Compound	Symmetry	System	Theory	Remark	Substitution energy [eV]
BaSc2O4	I41/amd	Pb_Sc, site fraction 1/8	HSE06	doubtful: it includes the strain energy of another functional's geometry	7.64
Hf4AlC2Sb	P-6m2	Bi_Sb, site fraction 1/4	r2SCAN	-	0.75
SbAsTe3	Pnma	Bi_Te (next to 1 As and 2 Sb), site fraction 1/24	HSE06+D3(BJ)	doubtful: it includes the strain energy of another functional's geometry	0.66
In4AlAsSb4	P1	Sn_In (site 4 of 4), site fraction 1/12	SevenNet-l3i5 (machine-learned potential)	-	0.47
PtNi2Cu3Al6	P4mm	Co_Ni (site 1 of 2), site fraction 1/8	HSE06	doubtful: it includes the strain energy of another functional's geometry	0.82
Zr8C5N3	R-3m	B_N, site fraction 1/6	SevenNet-l3i5 (machine-learned potential)	-	2.49
Sr2SnO4	Cmce	Pb substituting for Sr, 1 in 8	LDA	doubtful: it includes the strain energy of another functional's geometry	4.13
RuCoGaGe	F-43m	Sn_Ga, site fraction 1/8	r2SCAN	doubtful	1.62